DFT results

compound & space group & case & theory & remark & formation energy [eV] \\
\hline
SnPbSe2 & P4/mmm & Se_Pb^{0}, vs. pure elements, 32 atoms/cell & DFT-PBEsol & - & 2.35 \\
Ga4AlSb5 & Cm & Sb_Ga^{0} (site 3 of 4), vs. pure elements, 30 atoms/cell & DFT-PBE & doubtful & 1.61 \\
Ge2BiSbTe5 & P1 & neutral Sb vacancy (site 2 of 2), 36-atom cell, from the pure elements & DFT (LDA) & doubtful: it includes the strain energy of another functional's geometry & 1.28 \\
wurtzite AlP & - & F_i^{0}, P-rich limit, 36-atom supercell & SevenNet-l3i5 (machine-learned potential) & - & -2.70 \\